Computed values

According to RPBE, Pd₃Na₂Se₄ (space group Fddd) has an electron effective mass of 0.58 mₑ.

According to PBE+D3(BJ), BiLiO₂ (space group P4mm) has an electron effective mass of 0.50 mₑ.

According to TPSS, Ti₃PbSr₂O₉ (space group P4/mmm) (at 16 GPa) has an electron effective mass of 0.57 mₑ.

When ZnSe (zincblende, F-43m) is measured, the electron mass is 0.14 m_e. At the DFT-LDA level, hexagonal ZnSe shows an electron effective mass of 0.10 mₑ.